{"formula": "the gas-phase reaction [SrF2]2 → 2 SrF2", "xc": "a collision-limit estimate on ωB97M-V//PBE0-D3(BJ)", "remark": "not checked against measurements", "log₁₀ of the upper-bound high-pressure-limit rate coefficient in s⁻¹ at 200 °C": -11.8, "log₁₀ of the upper-bound high-pressure-limit rate coefficient in s⁻¹ at 300 °C": -6.6, "log₁₀ of the upper-bound high-pressure-limit rate coefficient in s⁻¹ at 400 °C": -2.9}
{"formula": "the gas-phase reaction [Ga(CF3)3]2 → 2 Ga(CF3)3", "xc": "a collision-limit estimate on r²SCAN-D4//PBE0-D3(BJ)", "remark": "not checked against measurements; the dimer is a loose pair", "log₁₀ of the upper-bound high-pressure-limit rate coefficient in s⁻¹ at 200 °C": 9.8, "log₁₀ of the upper-bound high-pressure-limit rate coefficient in s⁻¹ at 300 °C": 11.5, "log₁₀ of the upper-bound high-pressure-limit rate coefficient in s⁻¹ at 400 °C": 12.8}
{"formula": "gas-phase reaction RuCp(allyl)(CO) → Ru(allyl)(CO) + Cp", "xc": "a collision-limit estimate on ωB97M(2)//PBE0-D3(BJ)", "remark": "not checked against measurements; far from the other functionals", "log₁₀ of the upper-bound high-pressure-limit rate coefficient in s⁻¹ at 200 °C": -31.4, "log₁₀ of the upper-bound high-pressure-limit rate coefficient in s⁻¹ at 300 °C": -22.2, "log₁₀ of the upper-bound high-pressure-limit rate coefficient in s⁻¹ at 400 °C": -15.8}
{"formula": "the gas-phase reaction Ta(NMe2) → Ta + NMe2", "xc": "a collision-limit estimate on PBE0-D3(BJ)", "remark": "not checked against measurements; spin-orbit coupling is treated only roughly", "log₁₀ of the upper-bound high-pressure-limit rate coefficient in s⁻¹ at 200 °C": -17.4, "log₁₀ of the upper-bound high-pressure-limit rate coefficient in s⁻¹ at 300 °C": -11.5, "log₁₀ of the upper-bound high-pressure-limit rate coefficient in s⁻¹ at 400 °C": -7.4}
{"formula": "gas-phase reaction LaCp3(C2H4) → LaCp3 + C2H4", "xc": "a collision-limit estimate on CCSD(T)//PBE0-D3(BJ)", "remark": "not checked against measurements", "log₁₀ of the upper-bound high-pressure-limit rate coefficient in s⁻¹ at 200 °C": 12.8}
{"formula": "gas-phase reaction Hf(OMe)4(SMe2) → Hf(OMe)4 + Me2S", "xc": "a collision-limit estimate on ωB97M-V//PBE0-D3(BJ)", "remark": "not checked against measurements", "log₁₀ of the upper-bound high-pressure-limit rate coefficient in s⁻¹ at 200 °C": 13.0}
{"formula": "gas-phase reaction Zr(NMe2)4 → Zr(NMe2)3 + NMe2", "xc": "a collision-limit estimate on PBE0-D3(BJ)", "remark": "not checked against measurements", "log₁₀ of the upper-bound high-pressure-limit rate coefficient in s⁻¹ at 200 °C": -19.3, "log₁₀ of the upper-bound high-pressure-limit rate coefficient in s⁻¹ at 300 °C": -12.5, "log₁₀ of the upper-bound high-pressure-limit rate coefficient in s⁻¹ at 400 °C": -7.8}
{"formula": "gas-phase reaction ZrEt(NMe2)3 → Zr(NMe2)3 + Et", "xc": "a collision-limit estimate on CCSD(T)//PBE0-D3(BJ)", "remark": "not checked against measurements", "log₁₀ of the upper-bound high-pressure-limit rate coefficient in s⁻¹ at 200 °C": -12.1, "log₁₀ of the upper-bound high-pressure-limit rate coefficient in s⁻¹ at 300 °C": -6.6, "log₁₀ of the upper-bound high-pressure-limit rate coefficient in s⁻¹ at 400 °C": -2.8}
{"formula": "gas-phase reaction Li(OH) → Li + OH", "xc": "a collision-limit estimate on ωB97M(2)//PBE0-D3(BJ)", "remark": "not checked against measurements", "log₁₀ of the upper-bound high-pressure-limit rate coefficient in s⁻¹ at 200 °C": -30.7, "log₁₀ of the upper-bound high-pressure-limit rate coefficient in s⁻¹ at 300 °C": -22.6, "log₁₀ of the upper-bound high-pressure-limit rate coefficient in s⁻¹ at 400 °C": -16.9}
{"formula": "gas-phase reaction Rh(iPr-amd)(C2H4)2 → Rh(iPr-amd)(C2H4) + C2H4", "case": "iPr-amd: N,N'-diisopropylacetamidinato", "xc": "a collision-limit estimate on CCSD(T)//PBE0-D3(BJ)", "remark": "not checked against measurements", "log₁₀ of the upper-bound high-pressure-limit rate coefficient in s⁻¹ at 200 °C": 2.0, "log₁₀ of the upper-bound high-pressure-limit rate coefficient in s⁻¹ at 300 °C": 5.0, "log₁₀ of the upper-bound high-pressure-limit rate coefficient in s⁻¹ at 400 °C": 7.0}
{"formula": "the gas-phase reaction Ru(acac)2(CO)2 → Ru(acac)(CO)2 + acac", "case": "acac: acetylacetonato", "xc": "a collision-limit estimate on PBE0-D3(BJ)", "remark": "not checked against measurements", "log₁₀ of the upper-bound high-pressure-limit rate coefficient in s⁻¹ at 200 °C": -10.8, "log₁₀ of the upper-bound high-pressure-limit rate coefficient in s⁻¹ at 300 °C": -5.1, "log₁₀ of the upper-bound high-pressure-limit rate coefficient in s⁻¹ at 400 °C": -1.1}
{"formula": "gas-phase reaction Si(CF3)(OMe)3 → Si(CF3)(OMe)2 + OMe", "xc": "a collision-limit estimate on ωB97M(2)//PBE0-D3(BJ)", "remark": "not checked against measurements", "log₁₀ of the upper-bound high-pressure-limit rate coefficient in s⁻¹ at 200 °C": -37.1, "log₁₀ of the upper-bound high-pressure-limit rate coefficient in s⁻¹ at 300 °C": -27.2, "log₁₀ of the upper-bound high-pressure-limit rate coefficient in s⁻¹ at 400 °C": -20.2}